Simulation summary

r2SCAN+rVV10 run on HF on GaN(0001) with 75% of top Ga sites capped by OH and 25% by H2O, coverage 0.95 per nm², intact (remark: the slab has an unscreened polarization field; the surface is metastable, as it has a lower form) finished: minimum H-O distance between adsorbate H and surface O = 1.26 Å, min. d(H···O), H-bond with the adsorbed molecule's F-H as the donor = 1.26 Å, largest F-H bond length change, adsorbed minus free molecule = 0.162 Å
r2SCAN+rVV10 run on HF on hydroxylated rutile SnO2(110) (4.7 terminal OH, 4.7 bridging OH per nm²), coverage 0.78 per nm², intact (remark: partly dissociated, with a bond stretched by over 18%) finished: minimum H-O distance between adsorbate H and surface O = 1.25 Å, min. d(H···O), H-bond with the adsorbed molecule's F-H as the donor = 1.25 Å, largest F-H bond length change, adsorbed minus free molecule = 0.167 Å
r2SCAN+rVV10 run on HF on am-HfO2 with a surface OH concentration of 6.7×10¹⁴ cm⁻², coverage 0.84 per nm², intact (remark: partly dissociated, with a bond stretched by over 18%; one small patch, and a learned potential made the glass; at best metastable, as a reacted form is lower in r2SCAN+rVV10) finished: minimum H-O distance between adsorbate H and surface O = 1.25 Å, min. d(H···O), H-bond with the adsorbed molecule's F-H as the donor = 1.25 Å, largest F-H bond length change, adsorbed minus free molecule = 0.166 Å
r2SCAN+rVV10 run on atomic H adsorbed on chlorinated rutile TiO2(110), with 2.6 terminal Cl and 2.6 bridging Cl per nm², coverage 0.87 per nm² (remark: a self-trapped state could be lower; the gap nearly closes, so it's sensitive to the cell and method) finished: minimum H-O distance between adsorbate H and surface O = 0.98 Å